DFT results

Hf2BN [R-3m, no. 166] / DFT (r2SCAN) / ΔHf -1.31 eV per atom
AcCd2Ga2 [I4/mmm, no. 139], spin-orbit: if heavy / the Boltzmann equation for a metal (on r2SCAN's electron-phonon coupling, with PBEsol's spin-orbit correction) / phonon-limited electrical resistivity at 300 K (r2SCAN, including any spin-orbit correction) 15.36 uOhm cm / r2SCAN electron-phonon resistivity at 300 K in the lowest-resistivity direction, including any SOC correction 14.13 uOhm cm / resistivity along the most resistive direction divided by that along the least resistive (r²SCAN, any spin-orbit correction included) 1.31 / r2SCAN electron mean free path at 300 K, including any spin-orbit correction 15.0 nm / Drude transport lifetime τtr at T = 300 K 15.5 fs / r2SCAN resistivity of a square wire of width 8 nm at 300 K, including any spin-orbit correction 39.8 uOhm cm
TbYSe2 (10-14) [R-3m, no. 166] / DFT (r2SCAN) / workfunction 2.71 eV
Sc3TiTa2 [P4mm, no. 99] / DFT (r2SCAN) / volume 21.5 A^3/atom